{"formula": "YCu3Ti4O12", "sg": "Im-3", "xc": "r2SCAN meta-GGA", "Curie point temperature [K]": 77, "mean-field critical temperature [K]": 91, "Θ_CW [K]": 91, "spin-wave bandwidth [meV]": 98}
{"formula": "NaV4O8", "sg": "Cm", "xc": "r2SCAN+U", "Curie point temperature [K]": 123, "mean-field critical temperature [K]": 221, "Θ_CW [K]": 192, "spin-wave bandwidth [meV]": 181, "quadratic spin-wave dispersion coefficient [meV Å²]": 105, "exchange stiffness A [pJ/m]": 1.4}